DFT results

[ωB97M-V/SMD//B3LYP-D4] aqueous Si(OH)-Si under the dimer of a nine-atom cage cut from Si(100) and capped with H, before reaction begins at the bond denoted by the dash: WBI of the Si–Si bond to the leaving group = 0.94, intrinsic atomic orbital partial charge on the central silicon atom = 0.56 e, IAO partial charge of the leaving silicon atom = 0.19 e, energy of the highest occupied molecular orbital = -8.771 eV, E_LUMO (possibly a diffuse state) = 0.024 eV
[ωB97M-V/SMD//B3LYP-D4 with 12 explicit outer waters] the aqueous equilibrium [SnCl(OH)3(H2O)2] ⇌ [SnCl(OH)4(H2O)]⁻ + H⁺ (remark: this method missed its lab check; the method's mean absolute error on like measurements is 1.6 log units): acid dissociation exponent at 25 °C = 5.7, standard molar Gibbs energy of reaction at 25 °C = 32.5 kJ/mol
[DFT-r2SCAN] amorphous In-Ga-Zn oxide (In:Ga:Zn = 1:1:4), Zn atom (bonded to 4 O; 3.76 Å from the defect) at an O vacancy holding two H (charge +2; as one H on metal and a hydroxyl; the missing O was bonded to 4 Zn; nearest metals Zn at 2.0 Å, Zn at 2.3 Å, Zn at 2.3 Å, Zn at 2.3 Å and Zn at 3.5 Å) (remark: such values missed their lab check; a learned potential made the glass): ⁶⁷Zn quadrupolar coupling constant C_Q = -11.4 MHz, EFG asymmetry parameter η = 0.79
[DFT-HSE06] beta-silicon nitride, point defect Se_N, N sublattice position coordinated by 3 Si atoms, mean separation 1.73 Å, total spin magnetization 1 μB (charge state 0), 0 μB (charge state -1) (remark: one charge is never the lowest (negative U); such energies were too low in their lab check): classical (Franck-Condon) emission energy for radiative electron capture at charge 0 = 0.82 eV, optical ionization energy (vertical) for electron detrapping from charge -1 = 3.47 eV, Eem for hole capture at q = -1 (vertical, if radiative) = 2.30 eV, vertical photoionization energy for hole emission from charge state 0 = 4.94 eV
[scalar-relativistic PBE0] magnesium–tin neutral-atom pair in isolation, lowest potential curve found, separated-atom asymptote set to zero (remark: not checked against measurements): E_int at R = 0.2 Å = 10707.2 eV, E_int at R = 0.25 Å = 6589.6 eV, E_int at R = 0.3 Å = 4367.5 eV, E_int at R = 0.35 Å = 3046.2 eV, E_int at R = 0.4 Å = 2163.5 eV, E_int at R = 0.45 Å = 1556.1 eV
[HSE06 on r2SCAN geometries] Ga-Zn-O in the amorphous phase (Ga:Zn at. ratio 1:1), O atom (neighbours Ga at 1.92 Å (which has 3 O), Zn at 1.97 Å (4 O), Zn at 2.04 Å (4 O), Zn at 2.08 Å (4 O); 3.25 Å from the defect) at an O vacancy holding one H (charge 0; as H on metal; the missing O was bonded to 2 Ga and 2 Zn; nearest metals Ga at 1.8 Å, Ga at 1.8 Å, Zn at 2.3 Å, Zn at 2.3 Å and Zn at 3.5 Å) (remark: a learned potential made the glass; this form is never the stable one in HSE06): s-orbital spin population in the atom's PAW sphere = 0.012 electrons, p component of the local spin magnetization in the PAW sphere = 0.066 electrons
[DFT-r2SCAN] PdAl [P2_13, no. 198], point defect Al_i, lowest-energy non-dumbbell interstitial found, in an open site: Ω_rel (supercell size: 128 sites) = 21.7 Å3
[r2SCAN ΔSCF on r2SCAN+rVV10 geometries] α-cristobalite SiO2(101) with 4.9 Si-CH3 per nm², F atom (in F2N; bonded to N; one of 2 alike) of reacted NF3 (split into CH3F2N (with CH3 from the slab, with no bond to the surface) and F (on Si)), coverage 0.61 per nm² (remark: its lab check passed, but had no case like this; other products may be lower): F 1s XPS peak position on a binding-energy scale zeroed at the adsorbate-free surface's vacuum level and calibrated with one measured line = 691.97 eV
[DFT-r2SCAN] amorphous mixed oxide of indium, gallium and zinc in the atomic proportions 2:3:1, O atom (bonded to 3 Ga; 2.69 Å from the defect) at an O vacancy holding one H (charge -1; as H on metal; the missing O was bonded to 1 In and 2 Ga; nearest metals Ga at 2.0 Å, In at 2.1 Å, Ga at 2.2 Å, Ga at 2.6 Å and Ga at 3.4 Å) (remark: not checked against measurements; a learned potential made the glass; it may ionize in a larger cell; metals trap two of the electrons, and in HSE06 such forms are almost never as stable as charge +1; without the cell's charged background, about 0.2 eV higher per unit of positive charge; with the core hole its sign may differ): O 1s binding energy shift without final-state effects, relative to the O average in the defect-free film = -0.43 eV, initial-state O 1s core-level binding energy shift relative to the same atom in the defect-free structure = 0.30 eV
[DFT (LDA)] polar orthorhombic (Pca21) Hf0.5Zr0.5O2 with La on 12.5% of the cation sites and W on 6.25% of the cation sites, cell and ions relaxed to zero stress, single Hf13Zr13La4W2O64 SQS cell (remark: not checked against measurements): ⟨ε∞⟩ = 5.42
[r2SCAN+rVV10] isolated Ru adatom on Mo(110) with 25% Ga in the top layer (remark: the added element's arrangement is assumed): energy change for site exchange with a surface atom = -0.637 eV
[DFT-PBEsol] wurtzite Al0.67Sc0.33N with Be on 8.33% of the cation sites and O on 8.33% of the anion sites, stress-free, single Al28Sc16Be4N44O4 special quasirandom structure, lowest-barrier path found without constraints for polarization reversal in 48 formula units (remark: not checked against measurements): ferroelectric switching barrier = 43.2 meV per formula unit
[r2SCAN-D4//PBE0-D3(BJ)] gas-phase reaction SiMe3(iPr-amd) → SiMe3 + iPr-amd, iPr-amd: N,N'-diisopropylacetamidinato (remark: not checked against measurements): bond dissociation enthalpy, ΔH_298 = 348.1 kJ/mol
[r2SCAN+rVV10] isolated Ag atom on defective free-standing ML 1T-ZrS2 (one V_S, upper S sublayer), activated state for permeation through the membrane: structural deformation energy of the sheet = 0.96 eV
[B2GP-PLYP-D3(BJ)//ωB97X-D3(BJ)] dissociative electron attachment to gas-phase FNO yielding NF⁻ + O (remark: not checked against measurements): thermodynamic energy threshold E_thr at 0 K = 5.46 eV
[rev-vdW-DF2] C–H bond cleavage in adsorbed cyclopentadienyl to give cyclo[CCHCHCHCH]* + H* on Ni/Si-terminated NiSi(111) (remark: not checked against measurements): energy change of the surface reaction, each species adsorbed on its own = 0.35 eV
[CCSD(T)//PBE0-D3(BJ)] the gas-phase reaction SnH3(NHMe) → SnH2 + MeNH2 (remark: not checked against measurements): reaction enthalpy at 298 K = 63.6 kJ/mol
[PBE0-D3(BJ) on r2SCAN+rVV10 geometries] Si4O5N2 glass, one CH4 molecule, lowest-energy site in one cell, centered 2.84 Å from the nearest atom of the pristine glass, shortest contact H–O 2.54 Å (remark: not checked against measurements; a learned potential made the glass): solution energy E_sol (gas-phase reference, negative = bound) = -0.10 eV
[r2SCAN+rVV10] cluster of 4 Mn atoms on the bare monoclinic HfO2(-111) surface, lowest-energy geometry found, no chemical reaction with the support (remark: this method missed its lab check): cluster binding energy per atom with respect to atoms in vacuum (> 0 if bound) = 2.09 eV, splitting energy into 2-atom + 2-atom adsorbed clusters = 1.09 eV
[r2SCAN + Boltzmann transport with a constant mean free path] HfIr3B4 [P6_3/m, no. 176], DFT-r2SCAN optimised crystal structure (remark: this method missed its lab check; so anisotropic that a polycrystal's value can lie far from the mean): nH(295 K) from the magnitude of the mean Hall coefficient = 1.38 ×10²² cm⁻³, μH/λ at 295 K (mean free path λ in nm) = 2.27 cm2/V·s
[DFT-r2SCAN] tungsten carbide [P-6m2, no. 187] (remark: not checked against measurements): area-normalized bulk ballistic conductance G_bal/A along [11-20] at 300 K = 0.264 ×10¹⁵ S/m²
[DFT-r2SCAN] In-Ga-O in the amorphous phase (In:Ga at. ratio 1:5), Ga atom (bonded to 4 O; 2.75 Å from the defect) at an O vacancy (charge +2; the missing O was bonded to 4 Ga; nearest metals Ga at 2.2 Å, Ga at 2.2 Å, Ga at 2.5 Å, Ga at 2.7 Å and Ga at 3.5 Å) (remark: such values missed their lab check; a learned potential made the glass): C_Q(⁷¹Ga) = 18.2 MHz, EFG asymmetry parameter η = 0.25
[rev-vdW-DF2//r2SCAN+rVV10] clean Cu(111), reaction [C5H7O2]* + MoO2Cl2 → Cl* + [C5H7O2]MoO2Cl* at a full inhibitor layer of acetylacetone (enol) (bound by Hacac → C5H7O2* + ½ H2; 2.7 per nm²), A = 1.48 nm² per cell (remark: not checked against measurements): E(adsorbed products) − E(separated reactants) = -0.84 eV
[a collision-limit estimate on PBE0-D3(BJ)] gas-phase reaction TiCl3(hmds) → TiCl3 + hmds, hmds: bis(trimethylsilyl)amido (remark: not checked against measurements): log10 of the upper limit to the high-pressure-limit rate constant (s⁻¹) at 200 °C = -18.2, log10 of the upper limit to the high-pressure-limit rate constant (s⁻¹) at 300 °C = -11.4, log10 of the upper limit to the high-pressure-limit rate constant (s⁻¹) at 400 °C = -6.7